Calculated properties

With HISS, we obtain for P on N's site in beta-Si3N4 (P63/m) (on the N site with 3 Si neighbours at a mean 1.74 Å, net spin 1 μB at charge -1 and 0 μB at charge -2, in a metastable form at charge -1) (remark: one charge is never the lowest (negative U)) a ΔQ (-1/-2) of 2.21 amu^½ Å and a max. atomic displacement, -1/-2 of 0.36 Å.
With DD-r²SCAN, we obtain for substitutional Be on the C site in 4H-SiC (C(k) site, total magnetization 1 μ_B (q = -1) and 0 μ_B (q = -2)) (remark: the same atoms are lower as another defect) a ΔQ (-1/-2) of 0.99 amu^½ Å and a max. atomic displacement, -1/-2 of 0.08 Å.
Calculations on Ge on N's site in wurtzite AlN (P63mc) (net spin 1 μB at charge 0 and 0 μB at charge -1) with r²SCAN yield a ΔQ (0/-1) of 1.57 amu^½ Å and a max. atomic displacement, 0/-1 of 0.13 Å.
Calculations on interstitial O in α-quartz SiO2 (total magnetic moment 1 μB for q = +1 and 0 μB for q = 0, metastable configuration at q = +1) with HSE06 yield a ΔQ (+1/0) of 2.99 amu^½ Å and a max. atomic displacement, +1/0 of 0.36 Å.
Calculations on substitutional Na on the Hf site in monoclinic HfO2 (P2_1/c, monoclinic) (spin-polarized, total moment 0 μB at charge state -1 and 1 μB at charge state -2) with HISS (remark: one charge is never the lowest (negative U)) yield a ΔQ (-1/-2) of 6.99 amu^½ Å and a max. atomic displacement, -1/-2 of 1.51 Å.
Calculations on interstitial C next to interstitial H in diamond cubic Si (Fd-3m) (net spin 1 μB at charge 0 and 0 μB at charge -1) with HISS yield a ΔQ (0/-1) of 2.43 amu^½ Å and a max. atomic displacement, 0/-1 of 0.34 Å.
With HISS, we obtain for substitutional F on the N site in hexagonal GaN (spin-polarized, total moment 1 μB at charge state +1 and 0 μB at charge state 0) (remark: one charge is never the lowest (negative U)) a ΔQ (+1/0) of 5.34 amu^½ Å and a max. atomic displacement, +1/0 of 0.49 Å.
Calculations on substitutional Ag on the Ga site in β-Ga2O3 (gallium site having 6 oxygen neighbours, mean distance 2.00 Å, excess of spin-up over spin-down worth 1 μB at charge +1 and 2 μB at charge 0) with HISS yield a ΔQ (+1/0) of 1.98 amu^½ Å and a max. atomic displacement, +1/0 of 0.15 Å.
With DD-r²SCAN, we obtain for interstitial vanadium (V, which isn't a vacancy) in diamond-cubic Ge (Fd-3m) (net spin 3 μB at charge +2 and 4 μB at charge +1) a ΔQ (+2/+1) of 0.67 amu^½ Å and a max. atomic displacement, +2/+1 of 0.02 Å.
With DD-r²SCAN, we obtain for an O monovacancy in sapphire (Al2O3) (spin-polarized, total moment 0 μB at charge state +2 and 1 μB at charge state +1) a ΔQ (+2/+1) of 1.81 amu^½ Å and a max. atomic displacement, +2/+1 of 0.18 Å.
Calculations on H_i point defect near the interface of a-HfO2 on a-InGaZn4O7 (d = 1.1 Å from interface 1 into a-HfO2, bonding: 1 O (q = +1), 1 Hf + 1 Zn (q = -1)) with HSE06 (remark: one site in one model; one charge is only metastable; its depth differs with its charge; this method missed its lab check; includes rebonding) yield a ΔQ (+1/-1) of 11.7 amu^½ Å.
With HSE06, we obtain for interstitial O near the interface of amorphous HfO2 on amorphous InGaZnO4 (0.5 Å into the amorphous HfO2 from interface 1, bonded to 1 O + 1 Zn at charge +2, bonded to 1 Hf + 1 In + 1 Zn at charge -2) (remark: one site in one model; one charge is only metastable; the glass itself may hold the carrier; its depth differs with its charge; this method missed its lab check; includes rebonding) a ΔQ (0/-1) of 14.9 amu^½ Å.
Calculations on substitutional S on the O site in monoclinic InGaZnO4 (indium gallium zinc oxide) (P2/m, monoclinic) (ordered-cation cell, O site, neighbours 1 Ga + 3 In, d_avg = 2.15 Å, M = 0 μB (q = +6), M = 1 μB (q = +5), metastable at q = +6) with DD-r²SCAN (remark: it has rearranged away from the named sites; the same atoms are lower as another defect; one charge is never the lowest (negative U); an unsure charge correction) yield a ΔQ (+6/+5) of 6.06 amu^½ Å and a max. atomic displacement, +6/+5 of 0.50 Å.
Calculations on interstitial H near the Si(001)/HfO2 interface (0.6 Å into the Si from interface 1, the upper (001) face of Si against HfO2, bonded to 1 O at charge +1, bonded to 1 Hf + 1 Si at charge -1) with HSE06 (remark: one site in one model; one charge is only metastable; its depth differs with its charge; this method missed its lab check; includes rebonding) yield a ΔQ (+1/-1) of 9.6 amu^½ Å.
With HSE06, we obtain for a vacant Si site near the interface between a SiO2 overlayer and Si0.75Ge0.25(001) constrained to the in-plane lattice of Si (2.0 Å deep in Si0.75Ge0.25, measured from interface 2, 4-fold coordinated by Si) (remark: one site in one model; one charge is only metastable; the defect moves or rebonds away from this site; includes a wider rearrangement of the stack; not converged with the cell's size; this method missed its lab check; includes rebonding) a ΔQ (+2/0) of 28.1 amu^½ Å.
Calculations on substitutional Mn on the La site in A-La2O3 (total magnetic moment 3 μB for q = +1 and 4 μB for q = 0, metastable configuration at q = +1) with DD-r²SCAN (remark: one charge is never the lowest (negative U); may be a broken-symmetry spin state) yield a ΔQ (+1/0) of 3.62 amu^½ Å and a max. atomic displacement, +1/0 of 0.19 Å.